DFT results

1. NbRuN2 (P4/mmm, no. 123), at 6 GPa: PBE cell length a 3.086 Å, unit-cell parameter c 4.292 Å, crystal density 9.017 g/cm3, average nearest-neighbor distance 2.146 Å, shortest Ru–neighbor distance in the first coordination shell 2.146 Å, first-shell Ru bond distance (max.) 2.182 Å
2. marcasite iron(II) disulfide (Pnnm, no. 58), biaxial ε_∥ = +2%, (001) plane: PBE first-shell S bond distance (max.) 2.305 Å, out-of-plane strain normal to (001) -0.955 %